Computed values

According to DFT-PBEsol, a neutral As vacancy (next to 2 Al and 2 Ga) in InGaAlAs3 in Imm2 (30-atom cell) has a mean outward displacement of first-shell atoms from the defect site of -0.203 Å and a largest displacement of a host atom of 0.579 Å.
At the DFT-r2SCAN level, the V_{C}⁰ defect (site 1 of 3) in tetragonal ordered Sn0.2Si0.8C in No. 119 (50 atoms per supercell) shows a mean outward displacement of first-shell atoms from the defect site of -0.002 Å and a largest displacement of a host atom of 0.087 Å.
According to DFT-PBE, the Te_{Se}⁰ defect in trigonal ordered CrSe0.5Te0.5 in No. 164 (32 atoms per supercell) has a mean outward displacement of first-shell atoms from the defect site of 0.095 Å and a largest displacement of a host atom of 0.104 Å.
At the DFT-PBEsol level, the V_{P}⁰ defect (next to 3 Mo and 3 Ta) in trigonal TaWMoP3 in No. 156 (24 atoms per supercell) shows a mean outward displacement of first-shell atoms from the defect site of -0.001 Å and a largest displacement of a host atom of 0.085 Å.
According to DFT-r2SCAN, the V_{Ti}⁰ defect in hexagonal Ti2CS in No. 194 (32 atoms per supercell) has a mean outward displacement of first-shell atoms from the defect site of 0.096 Å and a largest displacement of a host atom of 0.096 Å.
According to DFT-PBE, the V_{Pt}⁰ defect in cubic TiPtSi in No. 216 (24 atoms per supercell) has a mean outward displacement of first-shell atoms from the defect site of -0.138 Å and a largest displacement of a host atom of 0.281 Å.
At the DFT-PBE level, the V_{Al}⁰ defect (site 5 of 5) in orthorhombic Ti2NbAl5 in No. 25 (biaxially strained by -3% in the (100) plane (tetragonal {100}), cell of 32 atoms) shows a mean outward displacement of first-shell atoms from the defect site of -0.020 Å and a largest displacement of a host atom of 0.088 Å.
According to DFT-r2SCAN, the V_{S}⁰ defect in tetragonal BaLi2GeS4 in No. 121 (32 atoms per supercell) has a mean outward displacement of first-shell atoms from the defect site of 0.047 Å and a largest displacement of a host atom of 0.389 Å.
At the DFT-PBEsol level, a neutral In-on-As antisite (site 3 of 3) in In2PAs in P1 (24-atom cell) shows a mean outward displacement of first-shell atoms from the defect site of 0.110 Å and a largest displacement of a host atom of 0.197 Å.
According to DFT-PBE, the V_{Cr}⁰ defect in triclinic NaLiCr2O4 in No. 2 (32 atoms per supercell) has a mean outward displacement of first-shell atoms from the defect site of 0.158 Å and a largest displacement of a host atom of 0.226 Å.
At the DFT-PBE level, a neutral Au-on-Pd antisite in L12 PdAu3 in Pm-3m (32-atom cell) shows a mean outward displacement of first-shell atoms from the defect site of 0.021 Å and a largest displacement of a host atom of 0.021 Å.
At the DFT-PBE level, the V_{B}⁰ defect in tetragonal LiBGeO4 in No. 82 (35 atoms per supercell) shows a mean outward displacement of first-shell atoms from the defect site of 0.152 Å and a largest displacement of a host atom of 0.184 Å.